Relaxed structures from a DFT study of interstitial O near the interface of HfSiO4 on Si(001)

They can include metastable forms and reference structures, such as a clean host or a free molecule. Learned potentials proposed many of the starting structures, and made any amorphous part.

A periodic cell (H4Hf19O89Si123, charge -2), relaxed in r2SCAN:
235
Lattice="10.8885 0 0 0 10.8885 0 -1.2979 0.0441 32.6726" pbc="T T T"
O 1.22 3.927 0.089
O 3.59 6.795 0.091
O 9.201 1.457 0.167
Si 8.316 2.777 0.519
Si 0.344 5.272 0.475
Si 4.819 5.741 0.475
Si 5.571 10.183 0.516
Si 10.308 0.37 0.721
Si 7.394 8.622 0.677
Si 2.275 2.87 0.805
Si 2.571 7.927 0.764
O 6.938 2.365 1.222
Si 9.455 4.282 1.796
Si 6.433 6.834 1.847
Si 3.829 9.484 1.946
Si 9.152 9.574 1.915
Si 6.236 1.097 1.985
Si 3.832 4.12 1.971
Si 1.018 1.396 2.087
Si 1.128 6.751 2.099
Si 7.865 5.445 3.132
Si 10.513 8.15 3.245
Si 5.023 2.608 3.333
Si 10.578 2.836 3.344
Si 2.417 10.848 3.288
Si 2.486 5.413 3.43
Si 5.106 8.095 3.353
Si 7.812 10.866 3.357
Si 6.519 4.028 4.546
Si 9.186 1.415 4.647
Si 9.15 6.791 4.611
Si 1.026 9.491 4.621
Si 3.674 1.33 4.732
Si 6.465 9.487 4.702
Si 1.059 4.09 4.752
Si 3.794 6.791 4.772
Si 10.57 0.018 5.958
Si 7.843 2.743 6.01
Si 5.194 5.388 5.993
Si 10.539 5.477 6.003
Si 7.835 8.126 6.028
Si 2.387 8.173 6.034
Si 5.101 10.877 6.024
Si 2.363 2.693 6.095
Si 9.217 9.532 7.328
Si 1.004 1.328 7.421
Si 6.481 1.364 7.354
Si 3.795 4.067 7.363
Si 9.206 4.098 7.381
Si 1.018 6.815 7.371
Si 6.498 6.761 7.406
Si 3.749 9.528 7.405
Si -0.338 2.723 8.739
Si 5.146 2.721 8.714
Si 2.412 5.447 8.675
Si 5.118 8.146 8.73
Si -0.322 8.188 8.703
Si 7.849 10.881 8.678
Si 7.865 5.436 8.765
Si 2.399 10.884 8.76
Si 9.171 1.35 10.071
Si 3.797 1.377 10.074
Si 1.075 4.095 10.058
Si 6.485 4.069 10.108
Si 3.739 6.791 10.083
Si 9.226 6.837 10.086
Si 1.035 9.505 10.099
Si 6.51 9.523 10.069
Si 5.159 0.015 11.405
Si 7.818 2.68 11.449
Si 2.467 2.765 11.402
Si -0.276 5.476 11.39
Si 5.119 5.456 11.426
Si 7.861 8.174 11.445
Si -0.345 10.88 11.393
Si 2.396 8.147 11.452
Si 1.079 1.363 12.643
Si 9.224 4.101 12.678
Si 3.804 9.54 12.739
Si 3.809 4.106 12.842
Si 1.046 6.791 12.847
Si 6.472 6.816 12.788
Si 9.209 9.547 12.82
Si 6.462 1.335 12.872
Si -0.246 2.745 13.915
Si 2.417 0.031 13.993
Si 7.838 5.39 14.035
Si 5.152 8.237 14.133
Si 5.134 2.732 14.242
Si 2.453 5.466 14.2
Si -0.34 8.17 14.171
Si 7.835 10.855 14.222
Si 9.308 1.451 15.297
Si 1.04 4.021 15.403
Si 9.071 6.81 15.427
Si 1.133 9.573 15.409
Si 3.64 1.366 15.495
Si 3.845 6.866 15.539
Si 6.593 4.064 15.568
Si 6.507 9.473 15.68
Si -0.133 0.212 16.611
Si -0.51 5.287 16.556
Si 5.614 5.867 16.691
Si 8.345 2.974 16.774
Si 2.73 8.523 16.784
Si 4.888 10.782 16.794
Si 2.006 2.446 16.858
Si 7.306 7.529 16.859
O 9.356 4.197 17.256
O 0.891 1.289 17.421
O 3.833 9.641 17.539
H 9.972 10.353 17.627
O 0.317 6.156 17.668
O 5.358 0.812 18.087
O 8.18 2.067 18.105
H 5.237 5.51 18.081
O 2.393 2.997 18.343
O 2.084 8.188 18.268
O 7.62 7.542 18.489
Hf 0.583 7.164 19.274
O 3.155 0.648 19.609
Si 4.787 1.004 19.577
O -0.315 0.468 19.831
O 9.922 8.57 19.756
Hf 3.195 9.413 19.801
Hf 8.84 1.748 19.929
Hf 1.51 2.09 19.906
O 9.805 5.894 19.998
O -0.122 3.266 20.123
O 4.152 7.741 20.092
O 5.093 2.456 20.199
O 4.315 5.059 20.233
O 7.527 0.4 20.293
O 1.931 6.265 20.331
Hf 8.247 7.307 20.325
O 1.283 9.249 20.308
O 8.322 3.652 20.47
Si -0.22 9.855 20.484
O 5.214 10.55 20.454
Si 9.721 4.398 20.71
Si 3.504 6.381 20.728
Si 4.228 3.621 20.967
O 2.694 3.156 21.052
O 7.605 9 21.254
Si 6.63 10.377 21.417
O 7.049 6.246 21.639
O 1.388 0.955 21.87
O 3.181 9.764 22.033
O 9.348 1.673 22.107
O -0.614 9.908 22.051
O 9.99 4.745 22.283
O 3.625 6.58 22.311
O 9.302 7.373 22.343
O 4.908 3.889 22.456
O 6.926 0.574 22.64
O 5.75 9.261 22.597
Si 2.674 0.298 22.682
O 3.848 1.353 22.896
Si 8.029 1.674 23.112
Si 9.674 6.046 23.208
Hf 7.354 8.014 23.169
Hf -0.169 0.405 23.285
Hf 6.557 5.06 23.285
Hf 4.13 8.218 23.295
O 7.327 3.11 23.356
O 5.747 6.979 23.877
O 8.26 5.888 24.033
O 2.082 8.022 23.998
Hf 4.614 2.687 24.143
O 1.869 10.912 24.083
O 0.053 6.201 24.181
O 8.91 0.994 24.346
O 7.873 9.12 24.661
Si 1.364 6.838 24.861
O -0.21 10.028 24.939
O 5.725 1.329 24.984
O 5.629 4.412 25.127
O 2.482 5.693 25.167
O 3.985 9.225 25.159
O 3.059 3.134 25.281
Hf 1.765 9.454 25.709
Hf 8.89 10.314 25.78
Si 2.59 4.414 26.158
O 1 7.69 26.191
Si 5.948 1.132 26.548
Si 4.539 9.324 26.687
O 7.466 0.658 26.896
O -1.023 1.194 26.942
O 1.13 4.293 26.877
O 5.034 10.81 27.049
O 5.699 8.258 27.067
Hf 5.76 4.478 27.158
O 1.237 10.669 27.193
O 5.727 2.543 27.268
O 3.643 4.636 27.401
O 9.035 9.207 27.422
O 3.182 9.129 27.528
O 7.709 4.838 27.552
Si 0.246 0.808 27.818
O 1.174 2.048 28.394
Hf 8.45 1.116 28.635
O 5.211 6.21 28.612
Si 5.831 7.712 28.615
O 9.655 3.336 28.738
Hf 0.682 4.16 28.729
Si 8.758 4.745 28.784
O -0.804 5.738 28.925
Si 8.511 8.932 28.919
O 7.416 7.726 28.993
O 3.567 0.861 29.108
O -0.556 0.341 29.185
O 5.358 3.888 29.47
O 7.859 10.315 29.454
Si 2.335 1.727 29.595
O 1.707 5.771 29.61
O 4.943 8.619 29.596
O 7.318 2.207 29.731
Hf 3.743 5.076 29.71
Hf 3.363 9.798 29.707
O 2.474 3.343 29.874
O -1.07 8.558 29.864
O 1.613 8.813 29.914
O 7.838 4.753 30.115
Si 6.717 3.578 30.301
Hf 0.256 7.072 30.387
O 1.576 0.722 30.624
Hf 0.196 10.147 30.793
O 3.978 5.373 31.607
O 3.784 10.215 31.62
O -0.824 6.095 31.698
O 6.421 3.511 31.854
H 6.509 8.261 31.975
O 0.46 8.475 32.081
O -1.084 10.825 32.058
H 1.694 2.208 32.393

A periodic cell (H4Hf19O89Si123), relaxed in r2SCAN:
235
Lattice="10.8885 0 0 0 10.8885 0 -1.2979 0.0441 32.6726" pbc="T T T"
O 1.247 3.982 0.085
O 3.632 6.834 0.108
O 9.275 1.505 0.182
Si 5.514 10.082 0.287
Si 4.853 5.779 0.447
Si 0.308 5.282 0.465
O 5.891 0.766 0.58
Si 7.438 8.644 0.58
Si 10.346 0.379 0.702
Si 8.218 2.658 0.68
Si 2.576 7.943 0.73
Si 2.313 2.916 0.758
Si 9.422 4.292 1.764
Si 6.478 6.889 1.799
Si 6.613 1.496 1.892
Si 3.858 4.188 1.931
Si 3.846 9.525 1.88
Si 9.162 9.61 1.878
Si 1.067 1.435 2.038
Si 1.126 6.778 2.067
Si 7.924 5.541 3.111
Si 2.494 0.034 3.236
Si 5.195 2.784 3.243
Si 10.563 8.223 3.215
Si 7.859 0.059 3.304
Si 10.618 2.879 3.296
Si 5.143 8.164 3.291
Si 2.514 5.473 3.397
Si 6.597 4.161 4.55
Si 3.816 1.421 4.606
Si 9.243 1.466 4.609
Si 9.215 6.87 4.585
Si 1.094 9.567 4.57
Si 6.502 9.561 4.636
Si 1.101 4.136 4.702
Si 3.839 6.86 4.715
Si 10.63 0.072 5.927
Si 5.156 0.056 5.98
Si 2.455 2.745 6.008
Si 7.899 2.805 5.975
Si 5.234 5.481 5.98
Si 10.591 5.524 5.973
Si 2.433 8.235 5.993
Si 7.875 8.209 5.982
Si 6.533 1.425 7.315
Si 3.84 4.127 7.32
Si 1.069 6.87 7.331
Si 9.265 9.592 7.292
Si 1.083 1.392 7.357
Si 9.256 4.151 7.353
Si 6.546 6.846 7.376
Si 3.796 9.593 7.358
Si 2.439 0.048 8.733
Si 7.895 0.049 8.654
Si -0.276 2.772 8.704
Si 5.186 2.776 8.684
Si 2.454 5.498 8.653
Si 7.903 5.489 8.738
Si -0.282 8.235 8.677
Si 5.16 8.215 8.711
Si 3.836 1.428 10.046
Si 9.223 1.401 10.042
Si 1.117 4.143 10.035
Si 6.552 9.582 10.048
Si 6.521 4.121 10.082
Si 3.78 6.845 10.057
Si 9.266 6.882 10.059
Si 1.071 9.554 10.072
Si -0.313 0.03 11.389
Si 5.192 0.063 11.399
Si 7.856 2.726 11.434
Si 2.503 2.806 11.396
Si -0.244 5.516 11.383
Si 5.146 5.495 11.42
Si 2.426 8.191 11.444
Si 7.894 8.216 11.433
Si 1.111 1.401 12.638
Si 9.255 4.141 12.673
Si 3.838 9.581 12.73
Si 3.836 4.144 12.84
Si 1.075 6.829 12.839
Si 6.501 6.855 12.774
Si 9.237 9.581 12.814
Si 6.494 1.379 12.861
Si -0.223 2.777 13.935
Si 2.444 0.061 14.014
Si 7.856 5.421 14.052
Si 2.471 5.494 14.215
Si -0.318 8.195 14.179
Si 5.174 8.266 14.151
Si 7.854 10.885 14.223
Si 5.155 2.766 14.254
Si 9.326 1.47 15.3
Si 1.058 4.052 15.429
Si 9.089 6.84 15.443
Si 1.155 9.585 15.415
Si 3.669 1.396 15.518
Si 6.607 4.093 15.586
Si 3.861 6.888 15.555
Si 6.527 9.512 15.697
Si -0.127 0.215 16.619
Si -0.501 5.314 16.589
Si 5.625 5.892 16.724
Si 8.36 2.981 16.802
Si 2.739 8.536 16.829
Si 4.898 10.801 16.832
Si 2.017 2.461 16.9
Si 7.322 7.559 16.897
O 9.362 4.216 17.262
O 0.899 1.294 17.396
O 3.852 9.647 17.534
H 9.975 10.353 17.628
O 0.324 6.196 17.673
O 5.353 0.829 18.119
O 8.202 2.043 18.099
H 5.249 5.54 18.115
O 2.078 8.209 18.292
O 2.385 2.996 18.382
O 7.622 7.545 18.511
Hf 0.573 7.17 19.318
O 3.139 0.64 19.622
Si 4.771 0.996 19.614
O -0.329 0.447 19.84
O 9.9 8.56 19.777
Hf 3.186 9.411 19.89
Hf 8.823 1.717 19.957
Hf 1.504 2.093 19.976
O 9.803 5.881 20.006
O -0.132 3.253 20.142
O 4.139 7.726 20.117
O 5.079 2.44 20.243
O 7.494 0.38 20.3
O 4.319 5.036 20.251
O 1.929 6.241 20.323
O 1.258 9.213 20.342
O 8.305 3.634 20.441
Hf 8.233 7.283 20.372
Si -0.243 9.84 20.512
O 5.187 10.526 20.469
Si 9.697 4.382 20.714
Si 3.497 6.354 20.743
Si 4.225 3.612 21.014
O 2.684 3.162 21.097
O 7.598 8.983 21.278
Si 6.609 10.351 21.439
O 7.034 6.215 21.659
O 1.37 0.945 21.884
O 9.313 1.656 22.108
O 3.152 9.752 22.05
O -0.639 9.899 22.075
O 9.935 4.716 22.291
O 3.593 6.537 22.326
O 9.284 7.349 22.356
O 4.886 3.874 22.505
O 5.727 9.228 22.593
Si 2.649 0.288 22.711
O 6.895 0.557 22.654
O 3.823 1.34 22.914
Si 7.999 1.658 23.124
Si 9.646 6.017 23.224
Hf 7.335 7.995 23.201
Hf -0.201 0.396 23.316
Hf 6.532 5.034 23.331
Hf 4.115 8.179 23.3
O 7.306 3.094 23.375
O 5.721 6.953 23.895
O 2.074 7.97 24.03
O 8.236 5.884 24.058
O 1.831 10.892 24.097
Hf 4.569 2.659 24.198
O 0.041 6.149 24.172
O 8.884 0.988 24.355
O 7.821 9.132 24.669
Si 1.327 6.795 24.886
O 5.647 1.271 25.034
O -0.253 10.02 24.957
O 3.986 9.231 25.104
O 5.61 4.359 25.176
O 2.428 5.651 25.24
O 3 3.095 25.315
Hf 1.715 9.415 25.704
Hf 8.844 10.315 25.805
Si 2.515 4.357 26.212
O 0.913 7.669 26.185
Si 5.882 1.059 26.597
Si 4.531 9.223 26.628
O 7.428 0.668 26.926
O 1.054 4.231 26.93
O -1.063 1.155 26.954
O 5.641 8.1 26.992
O 5.049 10.672 27.096
Hf 5.7 4.379 27.215
O 1.204 10.6 27.232
O 5.587 2.447 27.334
O 3.14 9.016 27.426
O 8.97 9.168 27.414
O 3.572 4.557 27.457
O 7.625 4.672 27.717
Si 0.197 0.745 27.828
O 1.12 1.98 28.418
O 5.191 6.087 28.606
Si 5.786 7.6 28.557
Hf 8.389 1.085 28.69
Hf 0.602 4.066 28.782
O 9.57 3.193 28.887
Si 8.439 8.882 28.907
Si 8.65 4.587 28.967
O -0.92 5.601 29.031
O 7.359 7.659 28.958
O 3.483 0.762 29.096
O -0.615 0.273 29.186
O 4.863 8.51 29.495
Hf 3.261 9.661 29.532
O 7.793 10.257 29.458
Si 2.283 1.654 29.617
O 5.258 3.78 29.581
O 1.622 5.689 29.633
Hf 3.679 5.002 29.71
O 7.196 2.073 29.836
O 1.494 8.728 29.79
O 2.414 3.272 29.903
O -1.155 8.496 29.86
O 7.734 4.57 30.313
Hf 0.168 7.019 30.345
Si 6.571 3.411 30.46
O 1.513 0.68 30.665
Hf 0.162 10.092 30.764
O 3.625 9.902 31.485
O 3.973 5.38 31.595
O -0.925 6.126 31.719
H 6.647 8.203 31.937
O 6.171 3.272 32.012
O 0.468 8.437 32.04
O -1.099 10.779 32.047
H 1.731 2.275 32.339

A periodic cell (H4Hf19O89Si123), relaxed in r2SCAN:
235
Lattice="10.8885 0 0 0 10.8885 0 -1.2979 0.0441 32.6726" pbc="T T T"
O 9.212 1.518 0.114
O 1.16 3.948 0.059
O 3.572 6.801 0.101
O 6.57 1.817 0.288
Si 0.24 5.264 0.441
Si 4.806 5.758 0.48
Si 5.434 10.021 0.494
Si 10.286 0.394 0.638
Si 7.367 8.61 0.641
Si 2.241 2.906 0.747
Si 2.487 7.877 0.745
O 8.085 3.72 0.989
Si 6.153 1.054 1.709
Si 9.338 4.423 1.791
Si 9.13 9.611 1.842
Si 3.795 4.158 1.929
Si 6.415 6.867 1.855
Si 3.704 9.437 1.931
Si 0.984 1.433 2.021
Si 1.048 6.718 2.09
Si 2.404 0.029 3.238
Si 7.796 0.103 3.2
Si 5.135 2.68 3.157
Si 7.892 5.612 3.213
Si 10.515 8.223 3.206
Si 10.537 2.897 3.255
Si 5.084 8.152 3.327
Si 2.475 5.454 3.407
Si 6.542 4.098 4.493
Si 3.746 1.416 4.597
Si 9.172 1.471 4.564
Si 9.176 6.932 4.644
Si 1.031 9.557 4.576
Si 6.462 9.6 4.597
Si 1.032 4.134 4.686
Si 3.786 6.838 4.737
Si 10.558 0.077 5.902
Si 5.102 0.06 5.962
Si 2.391 2.746 5.997
Si 7.845 2.794 5.957
Si 5.192 5.436 5.952
Si 10.546 5.533 5.977
Si 2.381 8.227 5.996
Si 7.815 8.263 5.996
Si 1.026 1.385 7.339
Si 6.483 1.422 7.306
Si 3.789 4.117 7.311
Si 9.204 4.147 7.335
Si 6.496 6.836 7.344
Si 1.025 6.867 7.34
Si 3.754 9.588 7.346
Si 9.216 9.616 7.304
Si 2.394 0.046 8.715
Si 7.846 0.061 8.662
Si -0.322 2.772 8.69
Si 5.139 2.773 8.677
Si 2.417 5.495 8.651
Si 7.859 5.494 8.719
Si -0.328 8.24 8.671
Si 5.116 8.204 8.694
Si 3.793 1.422 10.035
Si 9.183 1.408 10.04
Si 1.077 4.138 10.025
Si 9.224 6.88 10.048
Si 6.51 9.573 10.038
Si 6.48 4.123 10.067
Si 3.743 6.843 10.052
Si 1.034 9.555 10.063
Si -0.347 0.034 11.38
Si 5.153 0.059 11.387
Si 7.819 2.735 11.426
Si 2.466 2.804 11.387
Si -0.28 5.516 11.371
Si 5.114 5.496 11.412
Si 2.391 8.192 11.435
Si 7.858 8.215 11.425
Si 1.079 1.4 12.633
Si 9.223 4.143 12.666
Si 3.805 9.578 12.723
Si 6.461 1.378 12.847
Si 3.805 4.142 12.829
Si 1.043 6.828 12.828
Si 6.472 6.851 12.768
Si 9.207 9.581 12.803
Si -0.252 2.779 13.927
Si 2.416 0.061 14.007
Si 7.831 5.422 14.049
Si 5.148 8.265 14.14
Si 5.129 2.767 14.244
Si 2.444 5.495 14.204
Si -0.345 8.197 14.168
Si 7.826 10.888 14.211
Si 9.299 1.47 15.293
Si 1.037 4.05 15.42
Si 9.07 6.84 15.435
Si 1.13 9.584 15.408
Si 3.65 1.393 15.506
Si 3.838 6.888 15.545
Si 6.583 4.091 15.582
Si 6.506 9.51 15.684
Si -0.149 0.216 16.61
Si -0.516 5.316 16.582
Si 5.603 5.895 16.716
Si 8.342 2.983 16.799
Si 2.722 8.54 16.817
Si 4.885 10.801 16.82
Si 2.001 2.458 16.887
Si 7.306 7.558 16.889
O 9.341 4.223 17.254
O 0.882 1.293 17.379
O 3.836 9.65 17.522
H 9.952 10.362 17.623
O 0.316 6.193 17.665
O 5.355 0.822 18.106
O 8.198 2.051 18.102
H 5.226 5.543 18.106
O 2.068 8.211 18.282
O 2.382 2.986 18.368
O 7.622 7.54 18.501
Hf 0.586 7.159 19.312
O 3.154 0.635 19.62
Si 4.787 0.991 19.606
O -0.307 0.442 19.832
O 9.916 8.555 19.765
Hf 3.198 9.405 19.883
Hf 8.843 1.715 19.951
Hf 1.522 2.091 19.973
O 9.816 5.874 20.001
O -0.116 3.25 20.135
O 4.161 7.721 20.064
O 5.097 2.436 20.234
O 4.345 5.033 20.243
O 7.52 0.373 20.295
O 1.955 6.237 20.311
O 1.274 9.203 20.347
Hf 8.249 7.278 20.355
O 8.324 3.628 20.453
Si -0.226 9.834 20.503
O 5.21 10.525 20.463
Si 9.717 4.377 20.716
Si 3.527 6.359 20.717
Si 4.247 3.609 21.007
O 2.705 3.162 21.088
O 7.609 8.973 21.266
Si 6.63 10.347 21.433
O 7.057 6.211 21.651
O 1.398 0.935 21.877
O 3.185 9.745 22.043
O 9.343 1.652 22.099
O -0.625 9.895 22.064
O 9.972 4.716 22.29
O 3.637 6.565 22.297
O 9.309 7.345 22.344
O 4.911 3.871 22.497
O 6.925 0.549 22.649
O 5.748 9.226 22.599
Si 2.683 0.282 22.7
O 3.851 1.341 22.902
Si 8.032 1.648 23.115
Si 9.678 6.019 23.218
Hf 7.358 7.981 23.185
Hf -0.164 0.381 23.306
Hf 6.565 5.022 23.318
Hf 4.147 8.174 23.32
O 7.335 3.081 23.375
O 5.749 6.942 23.893
O 8.264 5.879 24.048
O 2.103 7.966 24.014
O 1.872 10.881 24.087
Hf 4.599 2.653 24.193
O 0.065 6.16 24.178
O 8.922 0.97 24.339
O 7.854 9.107 24.658
Si 1.364 6.793 24.881
O -0.211 9.99 24.935
O 5.664 1.253 25.022
O 5.648 4.364 25.164
O 2.471 5.648 25.218
O 4.001 9.192 25.167
O 3.044 3.098 25.322
Hf 1.777 9.407 25.7
Hf 8.888 10.29 25.772
Si 2.566 4.369 26.212
O 0.98 7.662 26.193
Si 5.922 1.063 26.584
Si 4.554 9.226 26.698
O 7.479 0.672 26.872
O -0.988 1.152 26.912
O 1.106 4.251 26.93
O 5.661 8.1 27.065
O 5.108 10.678 27.113
Hf 5.742 4.391 27.194
O 1.304 10.664 27.152
O 5.61 2.465 27.296
O 8.995 9.17 27.401
O 3.625 4.582 27.455
O 3.182 9.047 27.522
O 7.668 4.684 27.701
Si 0.283 0.763 27.785
O 1.184 1.995 28.41
Hf 8.486 1.047 28.607
Si 5.825 7.594 28.624
O 5.246 6.073 28.666
Hf 0.657 4.078 28.782
O 9.637 3.191 28.852
Si 8.704 4.577 28.942
Si 8.49 8.876 28.903
O -0.871 5.598 29.031
O 7.408 7.658 28.991
O -0.518 0.238 29.128
O 3.54 0.775 29.131
O 7.865 10.259 29.455
Si 2.327 1.663 29.628
O 7.23 2.082 29.595
O 4.917 8.495 29.593
O 5.275 3.747 29.665
Hf 3.728 4.999 29.748
O 1.67 5.698 29.654
Hf 3.347 9.693 29.659
O -1.082 8.494 29.826
O 2.449 3.28 29.92
O 1.583 8.749 29.886
O 7.791 4.536 30.294
Si 6.656 3.337 30.419
Hf 0.21 7.017 30.369
O 1.541 0.695 30.669
Hf 0.191 10.102 30.762
O 3.995 5.359 31.648
O 3.707 10.087 31.598
O -0.919 6.134 31.713
H 6.471 8.233 31.943
O -1.109 10.82 31.998
O 0.417 8.44 32.062
H 1.675 2.263 32.339
Si 6.662 2.575 32.578

A periodic cell (H4Hf19O89Si123), relaxed in r2SCAN:
235
Lattice="10.8885 0 0 0 10.8885 0 -1.2979 0.0441 32.6726" pbc="T T T"
O 9.217 1.453 0.149
O 1.229 3.999 0.079
O 3.627 6.829 0.095
Si 7.822 2.252 0.41
Si 4.857 5.774 0.445
Si 0.281 5.283 0.508
Si 5.582 10.177 0.459
Si 7.44 8.65 0.633
Si 10.335 0.369 0.676
Si 2.566 7.928 0.739
Si 2.292 2.928 0.752
O 8.167 3.711 1.005
Si 6.4 1.123 1.799
Si 9.393 4.409 1.837
Si 6.476 6.886 1.822
Si 3.869 4.169 1.918
Si 3.824 9.519 1.878
Si 9.201 9.584 1.886
Si 1.039 1.445 2.023
Si 1.148 6.755 2.11
Si 2.48 0.045 3.227
Si 5.226 2.709 3.153
Si 7.946 5.637 3.214
Si 10.593 8.219 3.243
Si 7.872 0.029 3.295
Si 10.591 2.884 3.283
Si 5.14 8.17 3.298
Si 2.548 5.451 3.414
Si 6.608 4.125 4.505
Si 3.827 1.428 4.584
Si 9.236 1.46 4.6
Si 1.108 9.575 4.583
Si 6.514 9.556 4.646
Si 1.095 4.133 4.694
Si 3.851 6.853 4.728
Si 9.239 6.929 4.664
Si 10.629 0.075 5.927
Si 5.159 0.06 5.97
Si 2.461 2.746 5.996
Si 7.901 2.801 5.968
Si 5.249 5.452 5.96
Si 10.606 5.526 5.989
Si 2.444 8.233 6
Si 7.878 8.24 6.034
Si 6.536 1.427 7.312
Si 3.844 4.127 7.314
Si 1.082 6.872 7.343
Si 9.275 9.616 7.321
Si 1.093 1.391 7.35
Si 9.261 4.146 7.35
Si 6.551 6.827 7.373
Si 3.808 9.593 7.357
Si 2.448 0.046 8.729
Si 7.898 0.065 8.669
Si -0.265 2.772 8.701
Si 5.189 2.777 8.681
Si 2.468 5.499 8.657
Si 7.913 5.485 8.74
Si -0.273 8.238 8.684
Si 5.169 8.207 8.707
Si 3.842 1.427 10.043
Si 9.233 1.41 10.049
Si 1.126 4.144 10.033
Si 6.56 9.579 10.046
Si 6.526 4.12 10.081
Si 3.79 6.846 10.061
Si 9.273 6.882 10.06
Si 1.081 9.556 10.075
Si -0.304 0.033 11.389
Si 5.199 0.062 11.395
Si 7.863 2.732 11.438
Si 2.51 2.806 11.394
Si -0.235 5.517 11.382
Si 5.156 5.497 11.42
Si 2.435 8.192 11.446
Si 7.902 8.217 11.433
Si 1.119 1.404 12.637
Si 9.263 4.145 12.674
Si 3.846 9.582 12.73
Si 3.844 4.145 12.838
Si 1.083 6.83 12.838
Si 6.51 6.856 12.775
Si 9.246 9.583 12.812
Si 6.502 1.379 12.858
Si -0.215 2.779 13.932
Si 2.452 0.063 14.012
Si 7.866 5.425 14.052
Si 5.181 8.268 14.15
Si 2.479 5.495 14.213
Si -0.31 8.197 14.177
Si 7.862 10.886 14.221
Si 5.163 2.766 14.251
Si 9.333 1.472 15.298
Si 1.066 4.054 15.425
Si 9.099 6.844 15.442
Si 1.164 9.589 15.412
Si 3.677 1.397 15.514
Si 6.614 4.095 15.583
Si 3.867 6.89 15.554
Si 6.534 9.515 15.694
Si -0.118 0.218 16.616
Si -0.491 5.316 16.587
Si 5.631 5.893 16.72
Si 8.367 2.984 16.797
Si 2.745 8.54 16.827
Si 4.905 10.804 16.831
Si 2.025 2.464 16.895
Si 7.328 7.561 16.89
O 9.369 4.219 17.257
O 0.907 1.297 17.392
O 3.859 9.65 17.53
H 9.982 10.355 17.623
O 0.336 6.195 17.671
O 5.36 0.834 18.115
O 8.207 2.049 18.094
H 5.257 5.54 18.112
O 2.078 8.216 18.288
O 2.395 3 18.375
O 7.627 7.545 18.502
Hf 0.582 7.17 19.317
O 3.146 0.642 19.616
Si 4.778 1.001 19.61
O -0.32 0.447 19.83
O 9.907 8.56 19.767
Hf 3.194 9.413 19.893
Hf 8.833 1.72 19.951
Hf 1.511 2.096 19.966
O 9.81 5.882 20
O -0.123 3.257 20.135
O 4.153 7.728 20.089
O 5.084 2.442 20.245
O 7.507 0.38 20.29
O 4.333 5.037 20.262
O 1.945 6.246 20.32
O 1.265 9.212 20.343
O 8.316 3.636 20.443
Hf 8.236 7.28 20.363
Si -0.236 9.84 20.502
O 5.196 10.532 20.466
Si 9.708 4.384 20.713
Si 3.515 6.364 20.734
Si 4.228 3.61 21.021
O 2.685 3.168 21.089
O 7.589 8.979 21.264
Si 6.618 10.356 21.432
O 7.031 6.22 21.652
O 1.378 0.944 21.872
O 3.169 9.762 22.047
O 9.332 1.659 22.097
O -0.637 9.9 22.063
O 9.953 4.725 22.289
O 3.613 6.569 22.315
O 9.281 7.352 22.339
O 4.882 3.867 22.517
O 6.916 0.561 22.642
O 5.729 9.239 22.602
Si 2.663 0.3 22.701
O 3.817 1.369 22.909
Si 8.018 1.662 23.112
Si 9.643 6.026 23.216
Hf 7.329 7.986 23.182
Hf -0.182 0.39 23.302
Hf 6.533 5.022 23.329
Hf 4.125 8.187 23.322
O 7.34 3.103 23.368
O 5.721 6.958 23.898
O 8.232 5.888 24.047
O 2.072 7.983 24.01
O 1.849 10.895 24.086
Hf 4.545 2.673 24.228
O 0.017 6.189 24.183
O 8.905 0.978 24.337
O 7.837 9.108 24.656
Si 1.322 6.816 24.875
O -0.231 10.001 24.936
O 5.638 1.24 24.975
O 5.6 4.381 25.153
O 2.4 5.645 25.201
O 3.969 9.195 25.172
O 2.97 3.103 25.349
Hf 1.755 9.424 25.699
Hf 8.864 10.297 25.765
Si 2.482 4.386 26.215
O 0.956 7.682 26.195
Si 5.895 1.069 26.541
Si 4.529 9.244 26.7
O 7.447 0.678 26.856
O -1.023 1.154 26.918
O 1.027 4.28 26.958
O 5.654 8.137 27.066
O 1.29 10.692 27.146
O 5.072 10.704 27.097
O 5.541 2.484 27.197
Hf 5.665 4.409 27.216
O 3.548 4.645 27.439
O 8.972 9.186 27.406
O 3.166 9.07 27.539
Si 0.251 0.767 27.785
O 7.574 4.661 27.808
O 1.126 2.016 28.413
Hf 8.447 1.033 28.603
Si 5.803 7.644 28.631
O 5.163 6.15 28.675
Hf 0.558 4.075 28.805
O 9.538 3.122 28.92
Si 8.477 8.873 28.906
O 7.391 7.657 28.993
O -0.535 0.226 29.128
O 3.515 0.848 29.096
Si 8.579 4.489 29.068
O -0.998 5.52 29.166
O 5.162 3.781 29.421
O 7.059 1.999 29.486
O 7.861 10.247 29.482
Si 2.292 1.706 29.612
O 1.58 5.72 29.644
O 4.937 8.586 29.596
Hf 3.639 5.068 29.697
Hf 3.359 9.769 29.661
O -1.083 8.481 29.817
O 2.376 3.324 29.913
O 1.617 8.795 29.926
Si 6.407 3.212 30.283
O 7.618 4.339 30.393
Hf 0.148 7.012 30.431
O 1.542 0.714 30.66
Hf 0.205 10.111 30.749
O 3.99 5.377 31.592
O 3.817 10.233 31.577
O 5.815 2.667 31.671
O -0.988 6.157 31.777
H 6.568 8.284 31.94
O -1.075 10.802 32.027
O 0.423 8.429 32.07
H 1.709 2.283 32.334
